Task: estimate the r²SCAN result for a Si interstitial defect in HfZr5N4 (space group C2/m).
Answer: interstitial silicon binding energy -0.64 eV, effective volume of one added silicon atom 17.0 Å³ and ΔM_tot of the cell on adding one Si atom 0.00 μB